Computed values

Calculations on intermetallic Sc2CoAuGa4 [Amm2] with r2SCAN meta-GGA yield a shear modulus of 57.0 GPa, a Young's modulus of 147 GPa, a ν of 0.29, a mass density of 7.88 g/cm^3, a bulk modulus of elasticity of 115 GPa and a universal anisotropy index (5G_V/GR + KV/KR − 6) of 0.89.

Calculations on intermetallic V5Fe4Ru [P4/mmm] with r2SCAN meta-GGA yield a ρλ figure of merit along the worst transport axis of 10.8 ×10⁻¹⁶ Ω m² and a current spin polarization of 8 %.

With r2SCAN meta-GGA, we obtain for intermetallic Mg2Pt2Ga [C2/c] a Pt 5d contribution to N(EF) in states per eV per Pt atom of 0.15, a Ga 4s contribution to N(EF) in states per eV per Ga atom of 0.059 and a Ga 4p contribution to N(EF) in states per eV per Ga atom of 0.47.

Calculations on TiRhPtAu [I-4m2] with r2SCAN meta-GGA (remark: metallic, and in good metals electrons carry most of the heat) yield a bulk/shear modulus ratio of 2.95, a longitudinal sound velocity of 4.68 km s⁻¹, a transverse speed of sound of 2.26 km s⁻¹, a Debye-averaged speed of sound of 2.54 km s⁻¹, a Debye temperature θD of 305 K and an amorphous limit of the lattice thermal conductivity of 0.83 W m-1 K-1.

With GW (G₀W₀@r2SCAN), we obtain for Bi2Ge2Se5 [P-3m1] a computed direct gap Eg^dir of 0.83 eV, a Z_VBM of 0.76, a renormalisation factor Z at the conduction-band minimum of 0.78, a computed band gap in the presence of spin-orbit coupling of 0.45 eV and a computed smallest direct gap including spin–orbit coupling (SOC) of 0.45 eV.

Calculations on Na4Er3TmSe8 (sodium erbium thulium selenide) [R-3m] with r2SCAN+rVV10 yield a density-of-states mass of conduction electrons of 1.2 m_0, an electron effective density of states (Nc) at 300 K of 3.3e+19 cm⁻³, an energy of the next conduction band above the lowest one of 0.00 eV, a hole effective mass mh* of 0.71 m_0, a hole density-of-states effective mass of 1.4 m_0 and an effective density of states for holes at T = 300 K of 4.3e+19 cm⁻³.

With r2SCAN meta-GGA, we obtain for CaAgSn2 [I4/mmm] an electronic DOS at the Fermi energy of 0.25 per eV per atom.

With r2SCAN meta-GGA, we obtain for Sr2NpPuN4 [P2/m] an abs(m_spin) on Np (SOC) of 2.45 μB, an abs(m_spin) on Pu (SOC) of 3.66 μB, an abs(m_spin) on N (SOC) of 0.13 μB and a total spin moment (SOC included) of 6.71 μB per formula unit.

With r2SCAN+rVV10, we obtain for the 119Sn Mössbauer spectrum of K2CuSnCl5 [Cmc21] an isomer shift (IS) at the Sn site relative to CaSnO3 or SnO2 of 4.05 mm/s, a QS(Sn) of 0.65 mm/s, a principal component of the electric field gradient at the tin site of -7.81 ×10²¹ V/m² and a Sn quadrupolar asymmetry parameter ηQ of 0.23.

With r2SCAN meta-GGA, we obtain for K2CAsPO7 [P21/m] an E_form of -1.9 eV per atom.

With r2SCAN+rVV10, we obtain for C12H8B2Br2O2 [P21/c] an elastic stiffness constant C11 of 32.1 GPa, an elastic stiffness constant C12 of 6.6 GPa, an elastic stiffness constant C13 of 13.7 GPa, an elastic stiffness constant C22 of 17.2 GPa, an elastic stiffness constant C23 of 10.6 GPa and an elastic stiffness constant C33 of 23.1 GPa.

Calculations on Sr2NiSbO6 [I4/m] with r2SCAN+U yield a bulk/shear modulus ratio of 2.03, a longitudinal sound velocity of 6.18 km s⁻¹, a transverse speed of sound of 3.37 km s⁻¹, a Debye-averaged speed of sound of 3.76 km s⁻¹, a Debye temperature θD of 487 K and an amorphous limit of the lattice thermal conductivity of 1.4 W m-1 K-1.